LC-ωPBE-D3(BJ)/SMD//B3LYP-D4 gives the formation of P(O)(OH)2(OGe(GeH3)3) and H2O from H3PO4 and Ge(OH)(GeH3)3 in water (non-ionized species at 1 mol·L⁻¹ in pure water, solvent not modeled explicitly) (remark: checked against only a few measurements) a Δ_rG(25 °C) of -20.5 kJ/mol.